When N at the S position (N_{S}) (site 2 of 3) in Cu3SbS4 in Pmn2_1 (1 in every 16 substituted) is calculated with r2SCAN meta-GGA, the lattice constant a is 7.479 Å, the b-axis lattice constant is 6.479 Å, the c-axis length is 6.200 Å, the mean distance between the dopant and its 4 nearest neighbours is 1.978 Å and the relative change in volume per atom is -2.967 %.
We ran r2SCAN meta-GGA on Y at the Sc position (Y_{Sc}) in NbSc2LiN4 in Fmm2 (1 in every 8 substituted) and found that its lattice constant a is 6.273 Å, its b-axis lattice constant is 9.110 Å, its c-axis length is 6.279 Å, its mean distance between the dopant and its 6 nearest neighbours is 2.318 Å and its relative change in volume per atom is 2.610 %.